First-principles data

| crystal | system | theory | remark | result |
|---|---|---|---|---|
| (CH3)3CNH/TiN(100) with mixed N/Ti termination | - | RPBE//rev-vdW-DF2 | the same calculation in rev-vdW-DF2 missed its lab check | reaction energy to form it from the gases CH4, NH3 and H2 3.57 eV |
| Cl_O in amorphous In-Ga-Zn-O (In:Ga:Zn = 1:3:6) | mean over sites, Fermi level at the conduction band minimum, against ½Cl2 and ½O2 | DD-PBE0 | a learned potential made the glass; not checked against measurements; some of its traps are shallow in r2SCAN, and may ionise in a larger cell | defect formation energy, q = -1 2.09 eV |
| N on O's site in amorphous InGaZnO4 | at an O site originally bonded to Ga at 1.91 Å, In at 2.14 Å, In at 2.26 Å, In at 2.33 Å, Fermi level at the conduction band minimum, against ½N2 and ½O2 | r2SCAN meta-GGA | a learned potential made the glass; not checked against measurements, and a related check on crystals missed; one site in one model | defect formation energy, q = -1 4.28 eV |
| Ru(cyclo[CH2CHCHCHCHCH])(CO)3 adsorbed on Al-terminated RuAl(100) | - | RPBE//rev-vdW-DF2 | the same calculation in rev-vdW-DF2 missed its lab check; some starts fell apart, so it may be short-lived | formation energy (reference phases: Ru(s), CH4(g), H2O(g), H2(g)) 13.12 eV |
| molecular N2 interstitial defect in amorphous InGaO (In/Ga = 1/2) | at a site beside a void where it rests at charge 0 as an N2 molecule, with N bonded to no metal, and N bonded to no metal, Fermi level at the conduction band minimum, against N2 gas | DD-PBE0 | a learned potential made the glass; not checked against measurements; without dispersion; one site in one model | defect formation energy, q = 0 1.56 eV |
| single N2 molecule in an interstitial position in amorphous In2O3 | at a site beside a void where it rests at charge 0 as an N2 molecule, with N bonded to no metal, and N bonded to In at 2.58 Å, Fermi level at the conduction band minimum, against N2 gas | HISS | a learned potential made the glass; not checked against measurements; without dispersion; one site in one model; includes a lasting rearrangement of the glass | defect formation energy, q = 0 1.38 eV |
| adsorbed CCHCHCHCO on Co(0001) | - | optB88-vdW//rev-vdW-DF2 | the same calculation in rev-vdW-DF2 missed its lab check | reaction energy to form it from the gases CH4, H2O and H2 5.65 eV |
| O vacancy close to the Si(001)/SiO2 interface | 0.2 Å into the Si from interface 2, at a site bonded to 2 Si, Fermi level at the VBM of Si, against O2 molecules | HISS | one site in one model; not checked against measurements | formation energy (q = +2) 6.17 eV; formation energy (q = +1) 6.11 eV; formation energy (q = 0) 5.22 eV |